Calculated properties

Compound & Space group & Case & Method & Result & measured \\
\hline
Cd2SSe & I41/amd & -0.75% biaxial strain in the (001) plane & HSE06 hybrid DFT & calculated minimum direct energy gap 1.530 eV; energy difference ΔE with respect to the unstrained lattice 1.041 meV/atom; average in-plane stress (tensile positive) -1.044 GPa & - \\
ordered Sr$_{0.5}$Ca$_{0.5}$AlSiO$_4$F & C2 & (010) biaxial strain, ε = -2.25% & HSE06 hybrid DFT & calculated minimum direct energy gap 7.375 eV & - \\
AgC$_2$Cs & P4/mmm & - & r²SCAN+SOC & calculated minimum direct energy gap 2.557 eV & - \\
K2Na2SiO4 & C2/m & - & SCAN & calculated minimum direct energy gap 0.941 eV & - \\
CsScSeTe & R3m & - & rSCAN & calculated minimum direct energy gap 1.595 eV & - \\
Hf$_2$Se$_6$Zr & R-3 & - & r²SCAN+D3(BJ)+SOC & calculated minimum direct energy gap 1.382 eV & - \\
ordered In$_{0.5}$Ga$_{0.5}$As & Cm & - & HSE06 hybrid DFT & calculated minimum direct energy gap 0.640 eV & In0.5Ga0.5As (alloy, F-43m): band gap 0.81 eV \\
InLi$_2$NaP$_2$ & P-3m1 & - & PBEsol+SOC & calculated minimum direct energy gap 0.567 eV & - \\